Calculated properties

| Compound | Case | Functional | Remark | Binding energy referenced to interstitial fluorine 7.1 Å inside the germanium (positive when bound, Fermi level at the germanium valence band edge) [eV] | E_bind w.r.t. interstitial F lying 7.1 Å into the Ge (mid-gap Fermi energy in Ge, positive for exothermic binding) [eV] | E_bind w.r.t. interstitial F lying 7.1 Å into the Ge (ε_F = E_CBM of Ge, positive if exothermic) [eV] |
|---|---|---|---|---|---|---|
| Ge dangling bond with two Ge back bonds and one O back bond near the Ge(001)/HfO2 interface after F addition | 0.3 Å deep in Ge, interface 2, bottom Ge(001)/HfO2 interface | HSE06 | one site in one model; the site was built around H, so may be tight; a lower structure may be missing; not checked against measurements | 1.97 | 1.46 | 0.79 |
| a Ge dangling bond (backed by three Ge) with added F near the interface of Al2O3 on Ge(001) | 0.5 Å into the Ge from interface 2, the lower (001) face of Ge against Al2O3 | HSE06 | one site in one model; the site was built around H, so may be tight; a lower structure may be missing; the defect moves or rebonds away from this site; not checked against measurements | 1.96 | 1.48 | 0.81 |